DFT results

When a Zn atom (bonded to 4 O; 4.00 Å from the defect) at an O vacancy (charge 0; the missing O was bonded to 1 In, 1 Ga and 2 Zn; nearest metals In at 1.7 Å, Zn at 1.9 Å, Zn at 2.1 Å, Ga at 2.6 Å and In at 3.3 Å) in amorphous InGaZnO4 is calculated with r2SCAN (remark: not checked against measurements; a learned potential made the glass; with the core hole its sign may differ), the Zn 1s BE shift (initial state only) vs. mean Zn BE of the defect-free film is -0.03 eV and the defect-induced initial-state shift in the Zn 1s binding energy of the same atom is 0.11 eV.